1. gas-phase reaction Si(CH3)3(OCH(CH2N(CH3)2)(CH3)) → CH3CHCHN(CH3)CH3 + Si(CH3)3(OH): transition-state theory on ωB97M(2)//PBE0-D3(BJ) with Lindemann falloff (remark: the same calculation in ωB97M-V missed its lab check on main-group rates) log10 of the rate constant in s⁻¹ (300 °C, in 100 Pa of N2) -10.0
2. clean ruthenium (0001) surface, inhibitor layer of benzotriazole (bound by benzotriazole → C6H5N3*), supercell area of 1.57 nm²: rev-vdW-DF2//r²SCAN+rVV10 (remark: r2SCAN+rVV10 missed its lab check on layers' densities and losses) reaction energy per added molecule (from 0 to 0.6 per nm²) -4.21 eV, reaction energy per added molecule (from 0.6 to 1.3 per nm²) -3.80 eV, reaction energy per added molecule (from 1.3 to 1.9 per nm²) -3.04 eV, reaction energy per added molecule (from 1.9 to 2.5 per nm²) -2.10 eV
3. vacancy-compensated La-doped Pca2₁ Hf0.5Zr0.5O2, La on 6.25% of cation sites and vacancies on 1.56% of O sites, (111)-oriented film at -2% biaxial strain, single Hf15Zr15La2O63 special quasirandom structure: LDA (remark: not checked against measurements) mean static permittivity (at fixed strain) 23.3, static permittivity normal to the film (at fixed strain) 24.5, mean optical permittivity 5.30, static permittivity along the long axis a (at fixed strain) 20.5, static permittivity along b (at fixed strain) 24.0, static permittivity along the polar axis c (at fixed strain) 25.4
4. gas-phase dissociative ionization e⁻ + AlCl3(PMe3) → AlCl3 + PMe3⁺ + 2 e⁻: PBE0-D3(BJ)//ωB97X-D3(BJ) (remark: not checked against measurements) thermochemical threshold energy at 0 K 9.28 eV